crystal & space group & case & functional & remark & result \\
\hline
TiSn$_3$O$_6$ & P4/mmm & - & DFT-PBE & doubtful: it includes the strain energy of another functional's geometry & E$_f$ -1.68 eV atom⁻¹ \\
ordered Si$_{0.5}$Ge$_{0.5}$ & Ama2 & -1.6% [100] uniaxial strain & DFT-PBEsol & - & volume 21.2 A^3/atom \\
Ba3Ti2SnO9 & Cmmm & -1.2% uniaxial strain along [100] & DFT-PBE & - & total energy per atom referenced to zero strain 1.552 meV/atom; σ (uniaxial, tension positive) -3.091 GPa \\
W$_2$MoO$_9$ & P$\bar{3}$m1 & - & DFT-PBEsol & - & volume 13.7 A^3/atom \\
Nb2TiVO8 & Cm & - & CHGNet 0.3.0 (machine-learned potential) & - & volume 13.4 A^3/atom \\
AuTe2I & Pmma & -2.4% uniaxial strain along [010] & DFT-r2SCAN & - & total energy per atom referenced to zero strain 4.400 meV/atom; σ (uniaxial, tension positive) -1.875 GPa \\
PbZrO$_3$ & Amm2 & (001)-plane biaxial strain: +1.6% & DFT-r2SCAN & doubtful & total energy per atom referenced to zero strain 5.972 meV/atom \\
ordered Mg$_{1.5}$Zn$_{1.5}$In$_2$N$_4$ & C2 & - & PET-OMat-S (machine-learned potential) & - & lowest zone-centre optic mode frequency (negative when imaginary) 57.74 1/cm \\